According to hybrid DFT (HSE06), a normal As-As bond close to the interface between Al₂O₃ and the As-terminated GaAs(001) surface (1.0 Å into the GaAs from interface 1, the upper As-terminated (001) face of GaAs against Al2O3, total charge 0, reaction: among the atoms of As-As + HF, a step that breaks As-H and forms As-H) (remark: one path at one site in one model; a more direct path may be much lower; not checked against measurements) has an apparent activation energy relative to the separated neutral site and gas-phase HF of -0.17 eV.